| crystal | system | functional | remark | free-surface minus interface segregation energy per solute atom (Rice-Wang, negative = embrittling), with the solute on the Mo fracture surface [eV] | change in ideal work of separation per area, solute remaining on the Mo surface [J/m²] |
|---|---|---|---|---|---|
| C segregant at the Ti-terminated Mo(110)/TiN(111) coincidence interface | one solute atom per 0.98 nm², matched at 14:13 surface cells, rotated by 0.8°, TiN strained by 0.2% and -2.7% | r2SCAN | this method missed its lab check; an idealized interface, with no sites tried inside the TiN | 0.74 | 0.12 |